Computed values

r2SCAN+rVV10 run on half-Heusler ZrRuTe finished: volume per atom = 20.6 A^3/atom